DFT results

We ran DFT (r2SCAN) on orthorhombic Ti$_6$RhPd$_5$ (space group #71) and found that its first-neighbor distance r(Ti–Rh) is 2.72 Å and its first-neighbor distance r(Ti–Pd) is 2.74 Å.
When triclinic C$_{24}$H$_{26}$Co (space group #2) is calculated with r2SCAN+rVV10, the first-neighbor distance r(C–H) is 1.08 Å, the closest C–C contact distance is 1.38 Å and the first-neighbor distance r(Co–C) is 2.03 Å.
We ran r2SCAN+U on monoclinic CrVO$_4$ (space group #4) and found that its first-neighbor distance r(V–O) is 1.72 Å and its first-neighbor distance r(Cr–O) is 1.94 Å.
We ran r2SCAN+rVV10 on monoclinic CaYAuTe$_3$ (space group #11) and found that its first-neighbor distance r(Au–Te) is 2.76 Å, its first-neighbor distance r(Y–Te) is 3.03 Å and its first-neighbor distance r(Ca–Te) is 3.20 Å.
We ran DFT (r2SCAN) on cubic CrMnCoGe (space group #216) and found that its first-neighbor distance r(Cr–Ge) is 2.54 Å, its first-neighbor distance r(Cr–Mn) is 2.54 Å and its first-neighbor distance r(Mn–Co) is 2.54 Å.
We ran DFT (r2SCAN) on cubic Au$_4$BiSb$_3$ (space group #221) and found that its first-neighbor distance r(Au–Bi) is 2.88 Å and its first-neighbor distance r(Au–Sb) is 2.88 Å.
We ran r2SCAN+rVV10 on Cs2La6N2Te7 (space group C2/m) and found that its first-neighbor distance r(La–N) is 2.27 Å, its first-neighbor distance r(La–Te) is 3.20 Å and its first-neighbor distance r(Cs–Te) is 3.93 Å.
When triclinic Cs$_2$RbPa$_3$S$_8$ (space group #1) is calculated with r2SCAN+rVV10, the first-neighbor distance r(Pa–S) is 2.65 Å, the first-neighbor distance r(Rb–S) is 3.17 Å and the first-neighbor distance r(Cs–S) is 3.28 Å.
When orthorhombic Na$_3$TlO$_2$ (space group #62) is calculated with DFT (r2SCAN), the first-neighbor distance r(Na–O) is 2.28 Å and the first-neighbor distance r(Tl–O) is 2.32 Å.
We ran r2SCAN+rVV10 on triclinic C$_9$H$_{12}$ClN$_3$O$_4$ (space group #2) and found that its first-neighbor distance r(H–N) is 1.01 Å, its first-neighbor distance r(H–O) is 1.01 Å, its first-neighbor distance r(C–H) is 1.08 Å, its first-neighbor distance r(O–N) is 1.23 Å, its first-neighbor distance r(C–O) is 1.25 Å and its closest C–C contact distance is 1.37 Å.
When monoclinic C$_6$H$_6$N$_2$O (space group #14) is calculated with r2SCAN+rVV10, the first-neighbor distance r(H–N) is 1.02 Å, the first-neighbor distance r(C–H) is 1.08 Å, the first-neighbor distance r(C–O) is 1.24 Å, the first-neighbor distance r(C–N) is 1.34 Å and the closest C–C contact distance is 1.38 Å.
We ran DFT (r2SCAN) on Sc2RuAu (space group P4/mmm) and found that its first-neighbor distance r(Sc–Au) is 2.84 Å and its first-neighbor distance r(Sc–Ru) is 2.84 Å.